DFT results

We ran DFT (PBEsol) on a 2D sheet of Sn₃S₄Se₂ and found that its electron affinity (EA) is 5.21 eV.

We ran DFT-LDA on a sheet of BiSbTe3 and found that its electron affinity (EA) is 4.55 eV.

We ran vdW-DF3-opt2 on a 2D sheet of GaB₃N₂P₂ (uniaxially strained in-plane by +1%, normal to a shortest lattice vector) (remark: doubtful) and found that its electron affinity (EA) is 3.72 eV.

When a 2D sheet of ZrSn₃Se₈ (zirconium tin selenide) is calculated with v2-sregTM, the electron affinity (EA) is 5.82 eV.

We ran LAK on a 2D sheet of chromium(III) oxide chloride (CrOCl) (uniaxially strained in-plane by -1%, normal to a shortest lattice vector) and found that its electron affinity (EA) is 4.82 eV.

We ran DFT-LDA on a 2D sheet of indium(I) fluoride (InF) and found that its electron affinity (EA) is 3.11 eV.

When a 2D sheet of WMo₂S₆ (tungsten molybdenum sulfide) is calculated with WC, the electron affinity (EA) is 4.25 eV.

When a 2D sheet of ordered Hf₀.₈Zr₀.₂Se₂ is calculated with DFT (PBEsol), the electron affinity (EA) is 5.07 eV.

We ran WC+SOC on a 2D sheet of ordered MoSSe₀.₅Te₀.₅ (remark: doubtful) and found that its electron affinity (EA) is 4.43 eV.

We ran DFT (PBEsol) on a 2D sheet of ordered Sb₂S₁.₅Se₁.₅ (in-plane ε_xx = ε_yy = +2%) (remark: doubtful) and found that its electron affinity (EA) is 4.75 eV.

We ran DFT (r2SCAN) on a 2D sheet of ordered W₀.₅Mo₀.₅S₂ and found that its electron affinity (EA) is 4.21 eV.

When a 2D sheet of ReTaS₂Se₂ is calculated with MVS (remark: doubtful), the electron affinity (EA) is 4.90 eV.

When a 2D sheet of ordered Hf₀.₇₅Ti₀.₂₅S₂ (in-plane ε_xx = ε_yy = -1.5%) is calculated with DFT (r2SCAN), the electron affinity (EA) is 5.62 eV.

We ran TASK on a 2D sheet of ordered W₀.₅Mo₀.₅O₃ (remark: doubtful) and found that its electron affinity (EA) is 6.57 eV.

We ran PBEsol+D3(BJ)+U on a 2D sheet of ordered NaBr₀.₅I₀.₅ (lattice fixed to that of Ag₂BrI) (remark: doubtful) and found that its electron affinity (EA) is 2.93 eV.

When a 2D sheet of NbSe₂Cl₂ is calculated with DFT-LDA, the electron affinity (EA) is 4.36 eV.

When a 2D sheet of zinc(II) bromide (ZnBr₂) is calculated with vdW-DF-C09, the electron affinity (EA) is 3.43 eV.

When a 2D sheet of GeBiSbTe₄ is calculated with optB88-vdW, the electron affinity (EA) is 4.31 eV.

When a 2D sheet of Ge₂Bi₂Se₅ is calculated with TASK, the electron affinity (EA) is 4.28 eV.

When a 2D sheet of ordered SnSe₀.₇₅Te₀.₂₅ (in-plane ε_xx = ε_yy = +2.25%) is calculated with SCAN+rVV10, the electron affinity (EA) is 3.46 eV.

We ran HSEsol on a sheet of SnInSbTe4 (remark: doubtful) and found that its electron affinity (EA) is 4.88 eV.

We ran TASK on a sheet of HfZrTi2Se8 (+1% uniaxial strain in its plane, at right angles to a shortest lattice vector, other dimensions held) and found that its electron affinity (EA) is 5.21 eV.

We ran DFT (PBEsol) on a sheet of In2BrI (remark: doubtful) and found that its electron affinity (EA) is 5.09 eV.

We ran DFT (r2SCAN) on a 2D sheet of diantimony trisulfide (Sb₂S₃) (uniaxial Δa/a_0 = -0.8%, with a the shortest lattice vector) and found that its electron affinity (EA) is 4.00 eV.